First-principles data

RuNbO4 (ruthenium niobium oxide) (Cmmm, no. 65) was studied in r2SCAN+rVV10, where its ΔEf equals -2.07 eV/atom.